Computed values

r2SCAN ΔSCF on r2SCAN+rVV10 geometries gives an In atom (in CH4InO; bonded to O and C, and to 2 O of the surface) of the adsorbed product of the step O-InMe2* + H2O → O-InMe(OH)* + CH4 (earlier: InMe3 binds at O-H and loses Me as CH4) on hydroxylated rutile SnO2(110), with 4.7 terminal OH and 4.7 bridging OH per nm² (coverage 0.78 per nm²) (remark: its lab check passed, but had no case like this; its calibration, in a metal, may not carry over; the product may have lower forms) a binding energy E$_b$ of the indium 3d5/2 level with respect to the vacuum level of the surface without adsorbates (calibrated to one measured line) of 450.64 eV.

HSE06 ΔSCF on r2SCAN+rVV10 geometries gives a surface In atom (bonded to 5 O, and to N of the adsorbate; 1.5 Å below the adsorbate-free surface's top heavy atom) beside the adsorbed product of the step O-H* + Ta(NMe2)5 → O-Ta(NMe2)4* + HNMe2 on hydroxylated bixbyite In$_2$O$_3$(111) surface with 3.4 bridging OH groups per nm² (coverage 0.56 × 10¹⁴ cm⁻²) (remark: its lab check passed, but had no case like this; its calibration, in a metal, may not carry over; the product may have lower forms) a binding energy E$_b$ of the indium 3d5/2 level with respect to the vacuum level of the surface without adsorbates (calibrated to one measured line) of 448.41 eV.

PBEsol ΔSCF on r2SCAN+rVV10 geometries gives an In atom (bonded to 3 Cl, and to 3 Rh of the surface) of intact adsorbed InCl3 on pristine Rh(111) (coverage 1.01 × 10¹⁴ cm⁻²) (remark: its lab check passed, but had no case like this; its calibration, in a metal, may not carry over; at best metastable, as a reacted form is lower) a binding energy of the In 3d5/2 photoemission line (zero at the Fermi level, calibrated using one measured line) of 443.88 eV.

HSE06 ΔSCF on r2SCAN+rVV10 geometries gives an In atom (in C10H14InO4; bonded to 4 O, and to 2 O of the surface) of the adsorbed product of the step O-H* + In(acac)3 → O-In(acac)2* + Hacac on hydroxylated (0001) surface of wurtzite ZnO with 5.6 bridging OH groups per nm² (coverage 0.92 × 10¹⁴ cm⁻²) (remark: its lab check passed, but had no case like this; the slab has an unscreened polarization field; the slab's own field lowers the top's lines by roughly 0.2 eV against the substrate's; its calibration, in a metal, may not carry over; the product may have lower forms) a binding energy E$_b$ of the indium 3d5/2 level with respect to the vacuum level of the surface without adsorbates (calibrated to one measured line) of 447.86 eV.

PBEsol ΔSCF on r2SCAN+rVV10 geometries predicts that an In atom (bonded to 3 C, and to O of the surface) of intact adsorbed InMe3 on F-terminated amorphous HfO$_2$ (6.7 F nm⁻²) (coverage 0.84 × 10¹⁴ cm⁻²) (remark: its lab check passed, but had no case like this; one small patch, and a learned potential made the glass; the surface is metastable, as it has a lower form; its calibration, in a metal, may not carry over) has a binding energy E$_b$ of the indium 3d5/2 level with respect to the vacuum level of the surface without adsorbates (calibrated to one measured line) of 449.91 eV.

PBEsol ΔSCF on r2SCAN+rVV10 geometries gives an In atom (bonded to 3 Cl, and to Ir of the surface) of intact adsorbed InCl3 on pristine Ir(111) (coverage 0.98 × 10¹⁴ cm⁻²) (remark: its lab check passed, but had no case like this; its calibration, in a metal, may not carry over; at best metastable, as a reacted form is lower) a binding energy of the In 3d5/2 photoemission line (zero at the Fermi level, calibrated using one measured line) of 444.01 eV.

r2SCAN ΔSCF on r2SCAN+rVV10 geometries predicts that a surface In atom (bonded to 3 As, and to N of the adsorbate; 0.3 Å below the adsorbate-free surface's top heavy atom; one of 2 alike) beside the adsorbed product of the step N2H4 → NHNH2* + H* (N2H4 dissociates at a bond to H) on bare (110) face of InAs (coverage 0.64 × 10¹⁴ cm⁻²) (remark: its lab check passed, but had no case like this; its calibration, in a metal, may not carry over; the product may have lower forms) has a binding energy E$_b$ of the indium 3d5/2 level with respect to the vacuum level of the surface without adsorbates (calibrated to one measured line) of 448.97 eV.

HSE06 ΔSCF on r2SCAN+rVV10 geometries gives a surface In atom (bonded to 3 P, and to N of the adsorbate; 0.3 Å below the adsorbate-free surface's top heavy atom) beside intact adsorbed HfCp(NMe2)3 on bare (110) face of InP (coverage 0.68 × 10¹⁴ cm⁻²) (remark: its lab check passed, but had no case like this; its calibration, in a metal, may not carry over) a binding energy E$_b$ of the indium 3d5/2 level with respect to the vacuum level of the surface without adsorbates (calibrated to one measured line) of 449.10 eV.

PBEsol ΔSCF on r2SCAN+rVV10 geometries predicts that an In atom (in C2H6In; bonded to 2 C, and to Ge of the surface) of reacted InMe3 (split into C2H6In (on Ge) and CH3 (on Ge)) on Ge(100)-(2×1):H with H–Ge–Ge–H dimers (coverage 0.78 × 10¹⁴ cm⁻²) (remark: its lab check passed, but had no case like this; its calibration, in a metal, may not carry over; other products may be lower) has a binding energy E$_b$ of the indium 3d5/2 level with respect to the vacuum level of the surface without adsorbates (calibrated to one measured line) of 449.22 eV.

PBEsol ΔSCF on r2SCAN+rVV10 geometries gives a surface In atom (bonded to 2 As, and to F and Cl of the adsorbate; 0.7 Å below the adsorbate-free surface's top heavy atom) beside reacted ClF3 (split into Cl (on As and In), F (on Ga), F (on In) and F (on Ga and In)) on bare (110) face of In$_{0.5}$Ga$_{0.5}$As (coverage 0.69 × 10¹⁴ cm⁻²) (remark: its lab check passed, but had no case like this; the alloy is an ordered stand-in; its calibration, in a metal, may not carry over; other products may be lower) a binding energy E$_b$ of the indium 3d5/2 level with respect to the vacuum level of the surface without adsorbates (calibrated to one measured line) of 449.42 eV.

PBEsol ΔSCF on r2SCAN+rVV10 geometries predicts that an In atom (bonded to 3 C, and to O of the surface) of intact adsorbed InMe3 on clean anatase TiO$_2$(101) surface (coverage 0.86 × 10¹⁴ cm⁻²) (remark: its lab check passed, but had no case like this; its calibration, in a metal, may not carry over) has a binding energy E$_b$ of the indium 3d5/2 level with respect to the vacuum level of the surface without adsorbates (calibrated to one measured line) of 448.94 eV.